rhombohedral ordered GaP0.8As0.2 (space group R3m); DFT-r2SCAN; m_e*: 0.31 m0
Heusler TiCu2Al; optB88-vdW; wavenumber of the lowest-lying optical phonon at the Brillouin zone centre (negative if imaginary): 138.9 cm^-1
monoclinic Rb2CdZn2O4 (space group C2/m); DFT-r2SCAN; E_form: -1.44 eV/atom
tetragonal YbRu2P2 (space group I4/mmm); DFT-r2SCAN; E_form: -1.09 eV/atom
hexagonal LiClF2 (space group P63/mmc); DFT (LDA); E_form: -2.12 eV/atom
KNaCdSn (space group F-43m); DFT-PBEsol (remark: doubtful: two programs disagree under PBEsol); longitudinal sound velocity v_l (polycrystalline): 3.143 km/s; transverse elastic wave velocity in the polycrystal: 1.779 km/s; Debye characteristic temperature from elastic data: 198.7 K
trigonal InAl3B2As6 (space group P3m1), at the lattice parameters of InAl3B2P6; DFT-r2SCAN; density of states within about 0.4 eV of the Fermi energy: 0.069 states/eV per atom
CuPd2Sn (space group Fm-3m); PET-OMat-S (machine-learned potential); wavenumber of the lowest-lying optical phonon at the Brillouin zone centre (negative if imaginary): 115.2 cm^-1
rhombohedral MgHg3ZnTe5 (space group R3m); DFT-HSE06; computed band gap E_g: 0.57 eV
cubic W3In (space group Pm-3n); HSE12s; density of states within about 0.2 eV of the Fermi energy: 0.358 states/eV per atom; shear modulus (VRH average): 122.4 GPa; E_Hill: 318.2 GPa; elastic stiffness coefficient c11: 521.2 GPa; elastic stiffness coefficient c12: 138.0 GPa; elastic stiffness coefficient c44: 89.91 GPa
orthorhombic Mo5Pt (space group Cmmm); PET-OMat-S (machine-learned potential); wavenumber of the lowest-lying optical phonon at the Brillouin zone centre (negative if imaginary): 49.08 cm^-1
cubic YTiIrZn (space group F-43m); DFT-r2SCAN; mass density: 9.089 g/cm3; nearest-neighbor distance averaged over all atoms: 2.860 Å; lattice parameter a: 6.605 Å; ⟨d⟩ from the Ti site to its 8 NNs: 2.860 Å